DFT results

aminated monoclinic HfO2(001), with 3.8 bridging NH2 and 3.8 bridging OH per nm², HfCl4 adsorbed, 1.06 nm² cell, gas at 10 Pa by transition-state theory on optB88-vdW//r²SCAN+rVV10 (remark: not checked against measurements; the slab has a lower form) → log10 of the equilibrium fractional coverage by the intact molecule, ignoring reactions (250 °C) 0.0
bare Cu(110) surface, MoO2Cl2 adsorbed on a full inhibitor layer of aniline (bound by aniline → C6H6N* + ½ H2; 3.7 per nm²), cell footprint 1.08 nm² by r²SCAN+rVV10 (remark: it binds more strongly between the inhibitors) → shortest distance from the molecule's O to an inhibitor's H 2.28 Å, height of the precursor's Mo above the undisturbed layer's top heavy atom 0.3 Å, net Bader charge of the adsorbed molecule -0.34 e
amorphous MoO3 with 4.1 OH per nm² (a model of molybdenum's native oxide), reaction Ru(tmm)(CO)3 → Ru(tmm)(CO)2* + CO (Ru(tmm)(CO)3 = tricarbonyl(trimethylenemethane)ruthenium) at a full inhibitor layer of butylphosphonic acid (bound by BuPO3H2 + OH* → PC4H10O3* + H2O; 3.4 per nm²), 1.46 nm² cell, gas at 10 Pa by transition-state theory on r²SCAN+rVV10 (remark: not checked against measurements; from a constrained structure, not a true saddle; one patch of a glass that a learned potential made; with estimated vibrations) → log10 of the prefactor of the reaction from the adsorbed state in s⁻¹ (250 °C) 14.0, log10 of the rate constant of the reaction from the adsorbed state in s⁻¹ (250 °C) -7.9
clean TiSi2(001) with the C54 structure, reaction C4H12NSi* → CH3* + C3H9NSi* at a full inhibitor layer of bis(dimethylamino)dimethylsilane (bound by SiMe2(NMe2)2 → SiC4H12N* + C2H6N*; 1.3 per nm²), cell footprint 1.57 nm² by transition-state theory on optB88-vdW//r²SCAN+rVV10 (remark: r2SCAN+rVV10 missed its lab check on layers' densities and losses; the products may lie far above their lowest places; the slab has a lower form; with estimated vibrations) → log10 of the reverse rate constant in s⁻¹ (250 °C) 7.7
β-Si3N4(0001) with 6.0 OH and 6.0 NH per nm², carrying the product of O-H* + RuCpEt(CO)2 → O-Ru(C5H5)(CO)2* + C2H6, reaction Ru(C5H5)(CO)2* + H2 → RuH(CO)2* + CpH, cell footprint 1.50 nm² by HSE06-D3(BJ)//r²SCAN+rVV10 (remark: not checked against measurements; a lower path may exist; the slab has a lower form) → activation barrier (from the adsorbed state) 2.05 eV, transition-state energy (relative to the separated reactants) 1.95 eV
bare Ru(0001) surface, reaction Hf(NMe2)4 → Hf(NMe2)3* + NMe2* (Hf(NMe2)4 = tetrakis(dimethylamido)hafnium) at a full inhibitor layer of 1-hexene (bound by BuCHCH2 → C6H11* + ½ H2; 4.4 per nm²), less one molecule per cell,, cell footprint 1.57 nm² by r²SCAN+rVV10 (remark: not checked against measurements; a structure isn't fully relaxed; from a constrained structure, not a true saddle; the inhibitors move aside, over an unknown barrier) → transition-state energy (relative to the separated reactants) 1.47 eV, activation barrier (from the adsorbed state) 2.53 eV, shift of the transition-state energy by the inhibitor (inhibited less uninhibited surface, each at its best site) 4.67 eV
bare (100) face of TiN, Mo(CO)6 adsorbed on a full inhibitor layer of trichloro(propyl)silane (bound by Si(nPr)Cl3 → SiC3H7Cl2* + Cl*; 1.7 per nm²), less one molecule per cell,, A = 1.78 nm², P = 10 Pa by transition-state theory on rev-vdW-DF2//r²SCAN+rVV10 (remark: not checked against measurements; its electronic state is in doubt; with estimated vibrations) → log10 of the equilibrium fractional coverage by the intact molecule, ignoring reactions (250 °C) -5.0
amorphous Al2O3 with 7.2 OH per 100 Å² of surface, reaction MoF6 → MoF5* + F* at a full inhibitor layer of butylphosphonic acid (bound by BuPO3H2 + OH* → PC4H10O3* + H2O; 5.4 per nm²), less one molecule per cell,, A = 1.11 nm², P = 10 Pa by transition-state theory on optB88-vdW//r²SCAN+rVV10 (remark: not checked against measurements; a higher saddle may lie on the way; an unconfirmed saddle; one patch of a glass that a learned potential made; the reference layer relaxed to a lower form; the slab has a lower form; with estimated vibrations) → log10 of the rate constant of the reaction from the adsorbed state in s⁻¹ (400 °C) 2.2
amorphous SiO2 with 4.1 OH per 100 Å² of surface, reaction C2F3O2* + H2 → CF3COOH + H* at a full inhibitor layer of CF3COOH (bound by CF3COOH + OH* → C2O2F3* + H2O; 3.4 per nm²), A = 1.45 nm², P = 10 Pa by transition-state theory on r²SCAN+rVV10 (remark: this method missed its lab check on layers' densities and losses; one patch of a glass that a learned potential made; the loss may only thin the layer; the slab has a lower form) → log10 of the net rate per site in s⁻¹, ignoring competing reactions (150 °C) -20.0, log10 of the net rate per site in s⁻¹, ignoring competing reactions (250 °C) -15.8, log10 of the net rate per site in s⁻¹, ignoring competing reactions (350 °C) -13.0, log10 of the net rate per site in s⁻¹, ignoring competing reactions (450 °C) -10.9
bare W(110) surface, reaction AlEt3 → AlEt2* + Et* (AlEt3 = triethylaluminium) at a full inhibitor layer of aniline (bound by aniline → C6H6N* + ½ H2; 2.7 per nm²), less one molecule per cell,, cell footprint 1.48 nm² by r²SCAN+rVV10 → reacting Al-C distance at the transition state 2.41 Å, reacting Al-W distance at the transition state 2.81 Å, reacting C-W distance at the transition state 3.24 Å
AlN(0001), with NH2 on three in four of the top Al atoms and NH3 on the rest, carrying the product of N-H* + RuCp2 → N-Ru(C5H5)* + CpH, reaction Ru(C5H5)* + H2 → RuH* + CpH, 1.00 nm² cell by HSE06-D3(BJ)//r²SCAN+rVV10 (remark: not checked against measurements; the polar slab has an unscreened field; the reference surface relaxed to a lower form) → reaction energy (from the separated reactants to the adsorbed products) 0.98 eV
amorphous InGaZnO4 with 6.9 OH per nm², reaction Hf(MeCp)2Me(OMe) → Hf(MeCp)2(OMe)* + Me* (with one of the surface's OH pulled off it and onto the Hf in the product's settled form, so that the unit has no bond to the surface; Hf(MeCp)2Me(OMe) = methoxo(methyl)bis(methylcyclopentadienyl)hafnium), 1.16 nm² cell, gas at 10 Pa by transition-state theory on optB88-vdW//r²SCAN+rVV10 (remark: r2SCAN+rVV10 missed its lab check on sticking probabilities; a product has no bond to the surface, and might desorb; one patch of a glass that a learned potential made; the product can fall back, so it assumes a further step that takes 1 s; the slab has a lower form; with estimated vibrations) → log10 of the net rate per site in s⁻¹, ignoring competing reactions (150 °C) 4.1, log10 of the net rate per site in s⁻¹, ignoring competing reactions (250 °C) 3.8, log10 of the net rate per site in s⁻¹, ignoring competing reactions (350 °C) 2.3, log10 of the net rate per site in s⁻¹, ignoring competing reactions (450 °C) -0.4
bare Mo(110) surface, reaction [C6H13S]* + MoO2Cl2 → Cl* + [C6H13S]MoO2Cl* at a full inhibitor layer of hexanethiol (bound by HexSH → C6H13S* + ½ H2; 5.9 per nm²), cell footprint 1.54 nm² by r²SCAN+rVV10 (remark: other bonds change too) → reacting Mo-S distance at the transition state 2.37 Å, reacting Mo-Cl distance at the transition state (shorter of two) 2.49 Å, reacting Mo-Cl distance at the transition state (longer of two) 2.77 Å
clean tungsten-terminated WC(0001), reaction HfCl4 → HfCl3* + Cl* at a full inhibitor layer of aniline (bound by aniline → C6H6N* + ½ H2; 3.4 per nm²), less one molecule per cell,, A = 0.88 nm², P = 10 Pa by transition-state theory on r²SCAN+rVV10 (remark: not checked against measurements; from a constrained structure, not a true saddle; the layer has a lower form; with estimated vibrations) → log10 of the net rate per site in s⁻¹, ignoring competing reactions (150 °C) 4.2, log10 of the net rate per site in s⁻¹, ignoring competing reactions (250 °C) 4.1, log10 of the net rate per site in s⁻¹, ignoring competing reactions (350 °C) 4.0
disordered RuO2/Ru(0001) with 3.8 OH nm⁻², a stand-in for ruthenium's native oxide, bis(ethylcyclopentadienyl)ruthenium adsorbed on a full inhibitor layer of pyridine (bound by pyridine → pyridine*; 1.9 per nm²), cell footprint 1.57 nm² by transition-state theory on optB88-vdW//r²SCAN+rVV10 (remark: not checked against measurements; its electronic state is in doubt; one patch of a glass that a learned potential made; the reference layer relaxed to a lower form; with estimated vibrations) → Arrhenius activation energy of molecular desorption (250 °C) 1.28 eV, log10 of the rate constant of molecular desorption in s⁻¹ (150 °C) 3.0, log10 of the rate constant of molecular desorption in s⁻¹ (250 °C) 5.9, log10 of the rate constant of molecular desorption in s⁻¹ (350 °C) 7.9
H-covered Si0.5Ge0.5(100)-(2×1) in which both atoms of every dimer carry one H each, reaction Ge-H* + PH2(tBu) → Ge-PH2* + isobutane (PH2(tBu) = (tert-butyl)phosphine), cell footprint 1.22 nm² by HSE06-D3(BJ)//r²SCAN+rVV10 (remark: not checked against measurements; one random arrangement of the alloy) → reaction energy (from the separated reactants to the adsorbed products) -1.18 eV, reaction energy (from the separated reactants to the separated products) -0.93 eV, desorption energy of the gaseous product 0.25 eV